Simulation summary

BEEF-vdW predicts that Ir substituting for Pt in Sr6PtNi (space group P-31c) (1 in 4) has a density of states within about 0.4 eV of the Fermi level of 0.669 states/eV per atom.

r²SCAN+rVV10 predicts that Co4Ir2TaTi (space group Pmm2) has a density of states within about 0.4 eV of the Fermi level of 0.841 states/eV per atom.

DFT-r2SCAN predicts that a neutral copper monovacancy in Cu2Ag (space group Fd-3m) (24-atom cell) has a density of states within about 0.4 eV of the Fermi level of 0.296 states/eV per atom.

r²SCAN+rVV10 gives Nb substituting for Ti in TiCu2 (space group P6/mmm) (1 in 9) a density of states within about 0.4 eV of the Fermi level of 0.595 states/eV per atom.

DFT-r2SCAN predicts that a neutral Cu-on-As antisite (next to 3 Ni) in Sr2NiCuAs2 (space group P-6m2) (24-atom cell) (remark: doubtful) has a density of states within about 0.4 eV of the Fermi level of 0.385 states/eV per atom.

HSEsol+SOC gives arsenic on the gallium site in GaV2C MAX phase (1 in 8) a density of states within about 0.4 eV of the Fermi level of 0.404 states/eV per atom.

BEEF-vdW gives Ag substituting for Mg in BaCaMg (space group I4mm) (1 in 9) a density of states within about 0.4 eV of the Fermi level of 1.100 states/eV per atom.

DFT-PBEsol gives Au5Pd3Rh (space group Imm2) a density of states within about 0.4 eV of the Fermi level of 0.972 states/eV per atom and an energy of mixing from RhPd8 and RhAu8 in the I4/mmm structure of -47.66 meV/atom.